Simulation summary

Within HISS, Zn3S2Se (Imm2) is found to have a calculated direct gap E_g,dir of 3.423 eV.